First-principles data

| compound | functional | remark | 0 K thermochemical threshold energy [eV] |
|---|---|---|---|
| gas-phase ion-pair dissociation e⁻ + ClOF → ClO⁺ + F⁻ + e⁻ | r²SCAN-D4//ωB97X-D3(BJ) | not checked against measurements | 9.07 |